When ZrSi2C3 (space group No. 8) is calculated with DFT (r2SCAN), the calculated band-gap energy is 0.60 eV. When Sr5Sn3 (space group No. 69) is calculated with CAM-B3LYP, the calculated largest gap near EF is 2.008 eV and the calculated energy of the lowest unoccupied state relative to the highest occupied state is 2.008 eV. We ran MACE-MPA-0 (machine-learned potential) on Hf3V3Ag4 (space group Amm2) and found that its speed of sound (shear waves, polycrystal) is 1.693 km s⁻¹ and its Debye temperature from elastic wave velocities is 217.6 K. We ran r2SCAN-L on the (010) surface of MgCoAs (space group Pnma) (7.9 Å film) and found that its density of states within about 0.2 eV of the Fermi energy is 0.680 states/eV per atom. When AlIn3Se4 (space group No. 8) is calculated with rev-vdW-DF2, the average volume per atom is 28.6 Å3/atom. When a Ge atom occupying an Au lattice site in AuPO4 (space group No. 15) (site fraction 1/6) is calculated with r2SCAN+rVV10, the net magnetic moment of the simulation cell (spin only) is 1 μ_B and the largest atomic spin magnetic moment is 0.581 μ_B. When Hf3TiN (space group No. 221) is calculated with PBEsol+DMFT, the largest long-lived d-shell local moment in the paramagnetic state is 0.404 μ_B, the largest instantaneous d-shell moment m_inst is 1.663 μ_B and the ratio of the quasiparticle effective mass to the band mass is 1.200. When ScMoO4F (space group No. 12) is calculated with DFT-PBEsol (remark: without LO-TO splitting), the highest optical phonon frequency at Γ is 981 cm-1.